DFT results

BaSb2S4 (Cmcm)
functional: HSE06
theoretical lowest direct bandgap: 0.64 eV
theoretical energy gap including spin-orbit interaction: 0.52 eV
theoretical smallest direct gap including spin–orbit coupling (SOC): 0.52 eV

AgMg4La5 (P4/mmm)
functional: r²SCAN
Bader partial charge averaged over La sites: 0.77 e
Bader partial charge averaged over Mg sites: -0.60 e
Bader partial charge averaged over Ag sites: -1.45 e

SnAlMg2 (P21/m)
functional: r²SCAN
N(E_F): 0.23 per eV per atom

RhBaS2 (Cmcm)
functional: r2SCAN+rVV10
J_s: 0.040 T
spin polarisation P(E_F): -52 %